Computed values

At the r2SCAN+rVV10 level, one CO2 molecule in densified glassy SiO₂ (at one cell's bottleneck, in a ring of 8 Si and 8 O atoms, centred 2.11 Å from the nearest atom of the undisturbed glass, closest contact C to O 2.43 Å) (remark: the glass is a bond-switching model; a lower path may be missing) shows a hop distance over the barrier of 4.6 Å, a largest net host-atom displacement for the hop across the barrier of 0.6 Å, an energy barrier for that single jump from its higher-energy side at coarser settings of 0.60 eV and a diffusion barrier of that individual hop from its more stable site, with coarser settings of 2.48 eV.
At the r2SCAN level, an O atom (bonded to 1 In and 2 Ga; 3.64 Å from the defect) at interstitial H (charge -1; as a hydroxyl; nearest metals Ga at 2.2 Å, Ga at 2.3 Å, Ga at 2.6 Å, Zn at 2.7 Å and Ga at 2.8 Å) in InGaZnO₄ (amorphous, quench rate = 270 K/ps) (remark: not checked against measurements; a learned potential made the glass; metals trap two of the electrons, and in HSE06 such forms are almost never as stable as charge +1; includes a lasting rearrangement of the glass; without the cell's charged background, about 0.2 eV higher per unit of positive charge; with the core hole its sign may differ) shows a ΔEB(O 1s, initial state) with respect to the pristine-film O average of -0.20 eV and an O 1s binding energy shift in the initial-state approximation, relative to the same atom without the defect of 0.00 eV.